| crystal | symmetry | case | method | remark | result |
|---|---|---|---|---|---|
| α-cristobalite SiO2(101) with 4.9 single silanols per nm² | - | Cl atom (bonded to 2 Al) of intact adsorbed [AlMe2Cl]2, coverage 0.61 per nm² | r2SCAN+rVV10 | partly dissociated, with a bond stretched by over 18% | bond length d(Cl-Al) 2.32 angstrom; height h above the top non-H atom of the adsorbate-free slab 3.2 angstrom |
| wurtzite AlN | - | Ti_Al–Be_Al, charge -1, spin 1/2, about Cs symmetry, nucleus: Al with 4 N at 1.87 to 1.92 Å, 3.26 Å from the atom with the most spin, mean of 2 alike | DD-PBE0 on HSE06 geometries | the isotropic part lacks core polarization | ²⁷Al isotropic hyperfine coupling constant 11.0 MHz; axial part b of the aluminum-27 hyperfine interaction (A∥ = A_iso + 2b) 0.97 MHz |
| amorphous In-Ga-Zn oxide (In:Ga:Zn = 2:1:3) | - | O atom (bonded to 1 In, 1 Ga and 2 Zn at 1.87 to 2.21 Å), defect-free, quenched sample 4 | r2SCAN with semicore states | such values missed their lab check; a learned potential made the glass | nuclear quadrupole coupling constant C_Q of ¹⁷O -2.34 MHz |
| BN | F-43m | Mg on B's site next to a vacancy of B, charge -1, spin 1/2, about C1 symmetry, nucleus: N with 4 B at 1.56 to 1.58 Å, 2.43 Å from the atom with the most spin | r2SCAN on HSE06 geometries | the ground state is unsure | e²Qq/h (¹⁴N) 0.17 MHz; spin density integrated over the atom's Voronoi cell 0.042 electrons |